First-principles data

| Compound | Space group | System | Theory | Ordering energy ΔE$_{ord}$ from a machine-learned interatomic potential, in cells optimised with that potential and not with DFT [meV atom⁻¹] |
|---|---|---|---|---|
| Sr$_{3}$Ca$_{3}$IrPt$_{2}$ | P-62m, hexagonal | pair: Ir Pt | a learned potential, in random cells that it relaxed and DFT didn't | 16 |